| formula | space group | case | method | remark | electron effective mass [m_e] |
|---|---|---|---|---|---|
| In3Ga5Se6S2 | P3m1 | biaxially strained by +2% in the (0001) plane | rev-vdW-DF2 | doubtful: the gap is so narrow that the bands may be inverted | 0.07 |
| AlH3 | R-3c | - | DFT-r2SCAN | - | 0.33 |
| TiSi3O8 | P3m1 | biaxially strained by +3% in the (10-10) plane | GLLB-SC | doubtful | 7.13 |
| Y2GeSiO7 | Cm | biaxially strained by +2% in the (001) plane | WC | - | 0.47 |